The etch step CH2F2(g) → CH2F (on 1 P) + F (on 1 In) (CH2F2 breaking its C-F bond) on bare (110) facet of InP (1.47 nm^2 surface supercell) was studied in r2SCAN+rVV10, where its F-C separation at the saddle point (bond broken in the reaction) equals 1.89 Å and its lower bound on the imaginary frequency of the transition state equals 471 cm-1.